tetragonal Hf₅Fe₄Al(110) surface (No. 123), 8.8 Å film | DFT-PBEsol | mean distance to the nearest neighbour 2.602 Å | distance between the film's outermost nuclei 6.805 Å | shortest distance between two atoms 2.468 Å
trigonal AuAgCuIn(112̄0) surface (No. 156), 6.0 Å film | DFT-r2SCAN | mean distance to the nearest neighbour 2.584 Å | distance between the film's outermost nuclei 5.398 Å | shortest distance between two atoms 2.450 Å